Calculated properties

compound & space group & system & functional & remark & result & lab value \\
\hline
LiC2N3 & Cmcm & - & DFT (r2SCAN) & doubtful & electron effective mass 1.06 m_e & - \\
Cu3Ga & Pm-3m & - & MACE-MPA-0 (machine-learned potential) & - & bulk modulus 123 GPa & - \\
Hf7 N4 Ta1 & P3m1 & -1.6% biaxial strain in the (0001) plane & DFT (r2SCAN) & - & volume 14.8 Å³/atom & - \\
Li1 N1 O1 Ti1 & Pmmn & - & DD-RSH-CAM & - & theoretical band gap 2.58 eV & - \\
Ba3 Si4 & Immm & - & DFT (r2SCAN) & - & density of states within about 0.2 eV of the Fermi level 0.504 states/eV per atom & - \\
Ca1 Hf1 La2 O6 & P$\bar{6}$m2 & - & hybrid DFT (HSE06) & - & theoretical band gap 1.82 eV & - \\
Cd1 Se4 Te2 Zn5 & P31m & - & DFT-PBEsol & - & volume 25.1 Å³/atom & - \\
V3Se4 & P-1 & - & DFT (r2SCAN) & doubtful: it relaxed to a cell whose proportions differ from the given one's by over 8% & largest spin moment on one atom 2.369 μB & - \\
Ba1 O9 Sr2 Ti3 & P$\bar{3}$m1 & +2.4% uniaxial strain along [11-20], other dimensions held & DFT (r2SCAN) & doubtful: the result may have an error that comes from the set-up or the analysis & electron effective mass 0.63 m_e & - \\
scrutinyite-type tin dioxide & - & -4.5% biaxial strain in the (100) plane & optB88-vdW & - & electron effective mass 0.18 m_e & unstrained SnO2 (P42/mnm): electron mass = 0.3 m_e (density-of-states) \\
Ag1 Cl6 Rb1 Si1 & P312 & at 2 GPa & DFT-PBEsol & - & onset of strong absorption (10 per μm) 4.956 eV; reflectance at 589 nm 9.897 %; refractive index at 589 nm 1.918; extinction coefficient at 589 nm 0.000; refractive index at 193 nm 2.241; extinction coefficient at 193 nm 0.242 & - \\
W2Mn3Au & P63/mmc & - & DFT (r2SCAN) & - & density of states within about 0.4 eV of the Fermi level 1.101 states/eV per atom; spin polarisation near the Fermi level 41.76 %; largest spin moment on one atom 0.996 μB & - \\